[LDA (VWN)] AlRu3SnY (P-6m2): density of states within about 0.4 eV of the Fermi level = 1.135 states/eV per atom
[DFT-PBEsol] Ag3Ba2O6Y (P4/mmm), at 12 GPa: density of states within about 0.4 eV of the Fermi level = 0.098 states/eV per atom
[BEEF-vdW] B2N2SSc8Se3 (C2/m), same cell size and shape as Sc8C2N2Se3S: density of states within about 0.4 eV of the Fermi level = 0.227 states/eV per atom
[rVV10] ordered WTe1.75S0.25 (Pm), +1.5% equibiaxial strain in (001), other strain components zero: density of states within about 0.4 eV of the Fermi level = 0.315 states/eV per atom, energy relative to the unstrained cell = 6.345 meV/atom, mean in-plane stress, positive in tension = 2.449 GPa
[rMS-RPBEl] Ca3HfO9Sc2 (P-3m1): density of states within about 0.4 eV of the Fermi level = 0.705 states/eV per atom
[optB88-vdW] MoNbReSe8W (Pmm2), +1.5% (010) biaxial strain: density of states within about 0.4 eV of the Fermi level = 0.433 states/eV per atom
[SCAN] Ni5Al6 (Immm) (remark: doubtful: the average over energy may be far from the value at the Fermi level itself, and can even change the other way): density of states within about 0.4 eV of the Fermi level = 0.387 states/eV per atom
[OFR2] InAs (indium monoarsenide) (Cmcm): density of states within about 0.4 eV of the Fermi level = 0.386 states/eV per atom
[DFT-r2SCAN] Fe3Mn2Ni3Pt4 (P2/m) (remark: doubtful): density of states within about 0.4 eV of the Fermi level = 0.603 states/eV per atom, spin polarisation near the Fermi level = -21.83 %, largest spin moment on one atom = 3.691 μB
[DFT-HSE06] CuBr2 (Pa-3): density of states within about 0.4 eV of the Fermi level = 0.371 states/eV per atom, spin polarisation near the Fermi level = -94.95 %
[DFT-HSE06] AgAl3CoNi (I4/mmm): density of states within about 0.4 eV of the Fermi level = 0.356 states/eV per atom
[DFT-PBEsol] Al2Au3GaZn3Zr3 (P-1), same cell size and shape as Ti3Au3Zn3Al2Ga: density of states within about 0.4 eV of the Fermi level = 0.444 states/eV per atom
[rev-vdW-DF2] Hf3Ir2Nb3Ru4 (P4/mmm): density of states within about 0.4 eV of the Fermi level = 0.984 states/eV per atom
[DFT-r2SCAN] Ge5Ni4V2 (Ibam), uniaxial strain ε = +1% along [100]: density of states within about 0.4 eV of the Fermi level = 0.640 states/eV per atom, energy relative to the unstrained cell = 0.839 meV/atom, uniaxial stress, positive in tension = 2.001 GPa
[optB88-vdW] CoGeV (Pnma), -2.4% equibiaxial strain in (001), other strain components zero (remark: doubtful: the average over energy may be far from the value at the Fermi level itself, and can even change the other way): density of states within about 0.4 eV of the Fermi level = 0.847 states/eV per atom
[HSE12] Co6IrGe4 (P3m1) (remark: doubtful: the cell isn't fully relaxed): density of states within about 0.4 eV of the Fermi level = 0.246 states/eV per atom, spin polarisation near the Fermi level = -14.63 %, largest spin moment on one atom = 2.376 μB
[DFT-PBEsol] Ba3NbFe2S9 (P-3m1): density of states within about 0.4 eV of the Fermi level = 0.557 states/eV per atom, spin polarisation near the Fermi level = -31.59 %, largest spin moment on one atom = 2.651 μB
[HSE06+D3(BJ)] PtTeSe (P-3m1): density of states within about 0.4 eV of the Fermi level = 0.256 states/eV per atom
[DFT-PBEsol] Pd6PbSb (C2/m), C2/m order: density of states within about 0.4 eV of the Fermi level = 0.440 states/eV per atom, energy relative to the P4/mmm order = -0.239 meV/atom
[DFT-HSE06] ordered Hf2.5Ti1.5Mo3 (Pm): density of states within about 0.4 eV of the Fermi level = 0.886 states/eV per atom
[HSE06+D3(BJ)] HfVPt2Se8 (P2/m), spins alternating (100) planes: density of states within about 0.4 eV of the Fermi level = 0.277 states/eV per atom, largest spin moment on one atom = 1.836 μB
[r2SCAN+rVV10] PdCrSe4 (P2/m), no spin: density of states within about 0.4 eV of the Fermi level = 0.814 states/eV per atom
[WC] NiP2Si (P-4m2), P-4m2 site ordering: density of states within about 0.4 eV of the Fermi level = 0.406 states/eV per atom
[DFT-PBEsol] Pb4GeSi7 (P3m1), at 8 GPa (remark: doubtful: it relaxed to a cell whose proportions differ from the given one's by over 8%): density of states within about 0.4 eV of the Fermi level = 0.420 states/eV per atom